We ran DFT (r2SCAN) on Cu3Ni2Ru2 (11-20) (space group R3m) (3.9 Å thick) and found that its near-Fermi-level density of states (DOS, window half-width ≈ 0.2 eV) is 0.725 states/eV per atom and its spin polarization near the Fermi level is -18.58 %.
We ran DFT (PBEsol) on InPd3Sn (space group C2/m) and found that its near-Fermi-level density of states (DOS, window half-width ≈ 0.2 eV) is 0.308 states/eV per atom, its Voigt–Reuss–Hill shear modulus is 32.11 GPa, its Hill Young's modulus E_H is 89.56 GPa, its ν_H is 0.395, its longitudinal sound velocity v_l (polycrystalline) is 4.111 km/s and its transverse elastic wave velocity in the polycrystal is 1.716 km/s.
When a neutral vacancy on the C sublattice (V_C) in CTaTi3 (space group C2/m) (supercell size: 30 atoms, reference: pure elements) is calculated with hybrid DFT (HSE06) (remark: doubtful: it includes the strain energy of another functional's geometry), the formation energy E_f is 2.44 eV.
We ran DFT (r2SCAN) on Mn (111) (space group Pm-3n) (4.1 Å thick) (remark: doubtful) and found that its surface formation energy is 0.96 J/m².
We ran hybrid DFT (HSE06) on Ir5Mo4V (110) (space group P4/mmm) (3.9 Å thick) and found that its near-Fermi-level density of states (DOS, window half-width ≈ 0.2 eV) is 0.696 states/eV per atom.
We ran DFT (r2SCAN) on CCrMn2 (110) (space group Cmcm) (7.6 Å thick) (remark: doubtful) and found that its surface formation energy is 1.45 J/m².
We ran DFT (r2SCAN) on a neutral vacancy on the Ag sublattice (V_Ag) (site 1 of 10) in Ag10In3Sb2Sn (space group Pm) (supercell size: 32 atoms, reference: pure elements) and found that its formation energy E_f is 0.47 eV.
When La6PtSe5 (010) (space group C2/m) (6.4 Å thick) is calculated with DFT (r2SCAN), the ionization energy is 2.67 eV.
We ran vdW-DF on CuLaZr (100) (space group Cmcm) (10.1 Å thick) and found that its near-Fermi-level density of states (DOS, window half-width ≈ 0.2 eV) is 1.108 states/eV per atom.
When RuSi3Th (100) (space group I4mm) (6.3 Å thick) is calculated with DFT (PBEsol), the surface formation energy is 1.66 J/m².
We ran hybrid DFT (HSE06) on Pt substituting for Hf in tetragonal SrHfO3 (space group I4/mcm) (25% Pt) and found that its calculated largest gap near E_F is 3.642 eV and its calculated E_gap (HOMO-LUMO) is 3.642 eV. Experimentally, undoped SrHfO3 (cubic perovskite, Pm-3m) has a band gap of 6.1 eV.
We ran DFT (PBEsol) on S-site Cl (Cl_S) (5-fold site) in Ba2O2S2Si (space group P2_1/m) (site fraction 1/8) and found that its total spin magnetic moment of the cell is 1 μB and its maximum local spin moment is 0.100 μB.
When CoMoNi (11-20) (space group P3m1) (5.2 Å thick) is calculated with TM (remark: doubtful: it includes the strain energy of another functional's geometry), the surface formation energy is 2.71 J/m².
We ran DFT (PBEsol) on a neutral vacancy on the B sublattice (V_B) in BH3Na (space group P-1) (supercell of 60 atoms) and found that its calculated largest gap near E_F is 3.359 eV and its calculated E_gap (HOMO-LUMO) is 0.747 eV.
We ran PBEsol+DMFT on W-site Zn (Zn_W) in D019 Co3W (space group P6_3/mmc) (x_Zn = 16.7%) and found that its largest persistent d-electron local moment in the paramagnet is 0.263 μB and its largest instantaneous d-electron local moment is 1.459 μB.
We ran DFT (PBEsol) on BiTeU (100) (space group P4/nmm) (6.5 Å thick) and found that its magnetization M is 0.78 Bohr magnetons per atom.
When Hf substituting for La in SrLa2O4 (space group Fd-3m) (1 in 8) is calculated with SevenNet-l3i5 (machine-learned potential), the substitution energy is 0.06 eV.
We ran rVV10 on Nb2NiS6 (space group C2/m) and found that its lowest q = 0 optical phonon frequency ν_opt (minus sign if imaginary) is 77.63 cm^-1.
When Sn-site Sb (Sb_Sn) (8-fold site) in Hf5Sn4 (space group P6_3/mcm) (site fraction 1/16) is calculated with DFT (r2SCAN), the near-Fermi-level density of states (DOS, window half-width ≈ 0.4 eV) is 0.456 states/eV per atom.
When LiZn3Sc8Ni4 (space group I4/mmm) is calculated with PET-OMat-S (machine-learned potential), the transverse elastic wave velocity in the polycrystal is 2.763 km/s and the Debye temperature from elastic constants is 354.1 K.
We ran DFT (r2SCAN) on LaSb6Y5 (010) (space group C2/m) (19.6 Å thick) and found that its near-Fermi-level density of states (DOS, window half-width ≈ 0.2 eV) is 0.200 states/eV per atom.
When ordered ZnS0.25Te0.75 (100) (space group I-42m) (11.8 Å thick) is calculated with PBEsol+D3, the electron affinity χ is 3.67 eV.
We ran HSE06+D3(BJ) on a sheet of W5S7Se3 (space group Cm) (1 layer) (remark: doubtful) and found that its ionization energy is 5.80 eV.
When O7SeTe2 (space group Pmn2_1) is calculated with HSE06+D3(BJ), the calculated bandgap is 4.54 eV.
When a film, in (010) orientation, of Ca2MnO4 (approximately 14 Å thick, indexed in the unit cell of the ordered structure) is calculated with HSEsol, the maximum local spin moment is 2.817 μB.
When F6PdSb (001) (space group Fm-3m) (4.2 Å thick) is calculated with WC, the workfunction is 7.04 eV.
When the (100) surface of NaCoF3 (space group Pnma) (8.4 Å film) is calculated with DFT (r2SCAN) (remark: not the ground state), the ionization energy is 5.42 eV.
We ran DFT (r2SCAN) on Ru-site Mg (Mg_Ru) in WC-type BRu (site fraction 1/18) and found that its near-Fermi-level density of states (DOS, window half-width ≈ 0.4 eV) is 0.289 states/eV per atom.
When KLi2LuSb2 (11-20) (space group P-3m1) (6.9 Å thick) is calculated with DFT (PBEsol), the calculated E_g (direct) is 0.913 eV.
We ran r2SCAN-L on P-site Sn (Sn_P) (next to 3 Ga and 1 In) in As5Ga4In4P3 (space group P3m1) (site fraction 1/9) (remark: doubtful: it includes the strain energy of another functional's geometry) and found that its substitution energy is 1.30 eV.
We ran DFT (PBEsol) on the (100) surface of CaY2As2 (space group P4/mbm) (3.9 Å film) and found that its surface formation energy is 1.47 J/m².
When neutral interstitial B (B_i) in Mo2NbTaW4 (space group P-4m2) (supercell size: 32 atoms, reference: pure elements) is calculated with TM (remark: doubtful: it includes the strain energy of another functional's geometry), the formation energy E_f is 1.77 eV.